Computed values

formula  system  theory  remark  enthalpy of reaction at 298 K [eV]
reaction of gaseous NbBr$_{5}$ with 13/8 Si$_{2}$H$_{6}$(g) to give solid NbSi$_{2}$, 5/4 SiBr$_{4}$(g) and 39/8 H$_{2}$(g)  -  CCSD(T) with measured sublimation enthalpies and rev-vdW-DF2's formation energy of the solid  -  -3.48
reaction MoCl5(g) + 5/2 chd(g) → Mo(s) + 5/2 C6H6(g) + 5 HCl(g)  chd: 1,3-cyclohexadiene  CCSD(T) with measured sublimation enthalpies  -  -1.56
reaction 2 Ru(acac)2(CO)2(g) + 8 H2(g) + 3 SiH4(g) → Ru2Si3(s) + 10 C2H4(g) + 4 CO(g) + 8 H2O(g)  acac: acetylacetonate  ωB97M(2) with measured sublimation enthalpies and rev-vdW-DF2's formation energy of the solid  the same calculation in ωB97M-V missed its lab check  0.89
the reaction 3 AlH3(N(CH3)3)(g) + 1/2 [Cu(Me-amd)]2(g) → CuAl2(s) + AlH2(Me-amd)(g) + 3 N(CH3)3(g) + 7/2 H2(g)  Me-amd: N,N'-dimethylacetamidinate  ωB97M-V with measured sublimation enthalpies and rev-vdW-DF2's formation energy of the solid  this method missed its lab check  -1.24
reaction Rh(EtCp)(cod)(g) + 67/2 N2O(g) → Rh(s) + 15 CO2(g) + 7 H2(g) + 67/2 N2(g) + 7/2 H2O(g)  cod: 1,5-cyclooctadiene  ωB97M-V with measured sublimation enthalpies  this method missed its lab check  -101.18
the reaction Co(Me-amd)2(g) → Co(s) + 2 CH3CN(g) + 2 HCN(g) + H2(g) + 2 CH4(g)  Me-amd: N,N'-dimethylacetamidinate  ωB97M-V with measured sublimation enthalpies  this method missed its lab check  1.46
reaction 2 TiI4(g) + SiCl4(g) + 4 H2(g) → TiSi(s) + TiCl4(g) + 8 HI(g)  -  CCSD(T) with measured sublimation enthalpies and rev-vdW-DF2's formation energy of the solid  -  5.13
reaction 1/2 [RhCl(CO)2]2(g) + 4/3 SiH3CH3(g) → RhSi(s) + 1/3 SiHCl3(g) + 2 CO(g) + 11/6 H2(g) + 4/3 CH3(g)  -  ωB97M-V with measured sublimation enthalpies and rev-vdW-DF2's formation energy of the solid  this method missed its lab check  0.81